DFT results

beta-Ga2O3 in C2/m, (Hf_Ga + V_O) complex, mean bond lengths 2.00 Å to the 6 O neighbours of the Ga site and 1.87 Å to the 3 Ga neighbours of the O site, net magnetization 1 μB at charge +2 and 0 μB at charge +1, metastable configuration of charge +2
functional: DD-r2SCAN
remark: one charge is never the lowest (negative U); the pair isn't bound at some charges; such values missed their lab check
relaxation energy (charge +2, from the geometry of charge +1): 1.41 eV
Huang Rhys factor (charge +2, from the geometry of charge +1): 52
effective phonon energy (charge +2, along the +2/+1 configuration coordinate): 23 meV
relaxation energy (charge +1, from the geometry of charge +2): 1.56 eV
Huang Rhys factor (charge +1, from the geometry of charge +2): 48
effective phonon energy (charge +1, along the +2/+1 configuration coordinate): 29 meV